When LaPd4Cu2Al [R-3m] is calculated with r2SCAN meta-GGA, the average volume per atom is 16.6 Å^3/atom. We ran r2SCAN meta-GGA on Al3Ga4Ag [C2/m, #12] and found that its average volume per atom is 17.2 Å^3/atom. We ran r2SCAN+U on Mg6NiCoO8 [P4/mmm] and found that its average volume per atom is 9.3 Å^3/atom. When C16H11FO4 [P-1, #2] is calculated with r2SCAN+rVV10, the average volume per atom is 9.5 Å^3/atom.